Computed values

Crystal & Space group & Functional & Refractive index at long wavelengths & Electronic permittivity & Refractive index at 589 nm & Birefringence at long wavelengths & Birefringence at 589 nm & Abbe number \\
\hline
KTl2PrI6 & R3, No. 146 & r2SCAN+rVV10 shifted to the HSE06 gap & 2.05 & 4.18 & 2.15 & 0.038 & 0.049 & 14 \\